## borophosphosilicate glass with three B and two P to 14 Si (modelled as Si28B6P4O75), reaction P-O + HBr → P-Br + H-O of one molecule with one P-O bond, at one 1.56 Å bond picked as typical, with the attacked P bonded to 4 O, and the leaving O to 1 P and 1 Si at an angle of 143° to the bond, with the molecule beside it, before it reacts
r2SCAN+rVV10 results
remark: the glass is a bond-switching model
d(P–O) between the attacked and leaving atoms: 1.57 Å
P(attacked)–Br(molecule) distance: 4.66 Å
interatomic distance between the reacting molecule's Br and the migrating H: 1.44 Å
d(O_leaving–H_transferred): 4.29 Å

## amorphous phosphosilicate with a 1:8 phosphorus-to-silicon atom ratio (represented by Si$_{32}$P$_{4}$O$_{74}$), reaction P-O + H2S → P-SH + H-O of one molecule with one P-O bond, product of attack on a representative 1.58 Å P–O bond, attacked P initially coordinated by 4 O, leaving O by 2 P at 132° to that bond
r2SCAN+rVV10 results
remark: the glass is a bond-switching model
d(P–O) between the attacked and leaving atoms: 2.71 Å
P(attacked)–S(molecule) distance: 2.03 Å
interatomic distance between the reacting molecule's S and the migrating H: 5.25 Å
d(O_leaving–H_transferred): 0.98 Å